Q: What does rev-vdW-DF2 give for a 2D form of Lu2CAt2 (P-3m1, #164) (2-layer)?
A: The ionization energy is 4.22 eV.

Q: What does r²SCAN give for the Pb7S5Se2(010) surface (P-1, #2) (8.5 Å slab)?
A: The ionization energy is 4.57 eV.

Task: estimate the HISS result for the GaIn4As4Sb(010) surface (Cm, #8) (6.5 Å slab).
Answer: ionization energy 5.43 eV

Task: estimate the r²SCAN result for the AgF2H(11-20) surface (R-3m, #166) (3.7 Å slab).
Answer: ionization energy 6.60 eV

Task: estimate the r²SCAN result for the Cs2NH5(010) surface (Cm, #8) (4.4 Å slab).
Answer: ionization energy 3.33 eV

Task: estimate the HSE06 result for the (010) surface plane of LiCN (lithium cyanide) (Pnma, #62) (9.1 Å slab).
Answer: ionization energy 8.83 eV

Q: What does LDA give for a 2D form of ZnSnS2 (P63mc, #186) (layer number N = 1) (remark: doubtful)?
A: The ionization energy is 4.49 eV.

Task: estimate the HISS+SOC result for a sheet of Sb6S4Te5 (C2/m) (2 layers).
Answer: ionization energy 5.60 eV

Q: What does HISS+SOC give for the Cd2Pb4S3Se3(010) surface (C2/m, #12) (18.5 Å slab)?
A: The ionization energy is 4.97 eV.

Task: estimate the vdW-DF-cx result for a slab cut parallel to the (010) plane of Li2PbO3 (lithium metaplumbate) (~14 Å thick).
Answer: ionization energy 5.29 eV

Q: What does PBEsol give for the AcLi2BS4(100) surface (I-42m, #121) (9.5 Å slab)?
A: The ionization energy is 5.98 eV.

Q: What does optB86b-vdW give for a sheet of V2MnBr6 (C2/m) (1 layer) (remark: not the ground state)?
A: The ionization energy is 4.74 eV.